Simulation summary

According to DFT (PBE), NbN (space group Fm-3m) has a unit-cell edge length a of 4.419 angstrom, a mass density of 8.230 g cm⁻³ and an average nearest-neighbor distance ⟨dNN⟩ of 2.209 angstrom. In experiments on NbN (Fm-3m), a = 4.393 Å (δ, cubic) and the density is 8.47 g/cm³ (fcc).
According to PBE+U, Fe2Bi3O7 (space group Cc) has a unit-cell edge length a of 20.06 angstrom, a lattice constant b of 5.846 angstrom, a lattice constant c of 5.876 angstrom and a conventional unit-cell parameter β of 90.50 deg.
At the r2SCAN+D3(BJ) level, Pt2SSe3 (space group Pm) (Pm order with 33% unlike pairs) shows a formation energy from the elements of -0.5 eV atom⁻¹.
At the mBJ level, In2BP2As (space group Imm2) shows a hole effective mass (harmonic mean over directions) of 0.212 m0.
According to HSE06@PBE, HfZrO4 (space group P4/mmm) (at 8 GPa) has a theoretical VBM–CBM gap of 5.3 eV.
At the DFT (PBEsol) level, SnGeTe2 (space group C2/m) (+1.5% biaxial strain in the (100) plane) (remark: doubtful: the gap is so narrow that the bands may be crossed or inverted) shows a theoretical VBM–CBM gap of 0.1 eV.
At the r2SCAN meta-GGA level, Cu3VSe2S2 (space group Cmm2) shows a longest Se–X distance (X = first-shell neighbor) of 2.418 angstrom.
According to SevenNet-l3i5 (machine-learned potential), In3P2Sb (space group I-4m2) has a minimum optical phonon frequency ω_min at the Γ point (imaginary modes negative) of 52.83 cm-1.
At the DFT-LDA level, Hf2IrAgSn2 (space group R3m) (+0.8% uniaxial strain along [1-100]) shows a mean strain normal to the load axis of -0.230 %.
According to GW (G0W0 from PBE), LiCl (lithium chloride) (space group P6_3mc) (+1.5% shear strain between [0001] and [11-20]) has a theoretical Eg^dir of 8.908 eV. In the lab, unstrained LiCl (NaCl structure, Fm-3m) shows a band gap of 9.4 eV.
At the DFT (PBE) level, a two-dimensional crystal of In5GaSe6 (+1.2% biaxial strain in its plane) shows a strain energy of 1.586 meV atom⁻¹ and an average in-plane stress (tensile positive) of 0.768 N/m.
According to DFT (PBE), SrCo4Pb2 (space group Fmmm) has a formation energy from the elements of 0.2 eV atom⁻¹.
According to DFT (PBE), CaV2As2 (space group P-3m1) (-0.75% biaxial strain in the (0001) plane) has a unit-cell edge length a of 3.915 angstrom, a lattice constant c of 7.343 angstrom, a mass density of 4.973 g cm⁻³, an average nearest-neighbor distance ⟨dNN⟩ of 2.577 angstrom, a shortest bond length from Ca to its first coordination sphere of 2.958 angstrom and a longest Ca–X distance (X = first-shell neighbor) of 2.958 angstrom.
At the DFT-LDA level, Ti3InN4 (space group Pm-3m) shows a density of states within about 0.2 eV of the Fermi energy of 0.470 states/eV per atom.
According to DFT-LDA, MoRu2Ir2Al4 (space group P3m1) (-1.5% uniaxial strain along [0001]) has an average volume per atom of 16 Å³/atom.
At the PW91 level, RuAg3 (space group Cmmm) shows a theoretical VBM–CBM gap of 0.0 eV.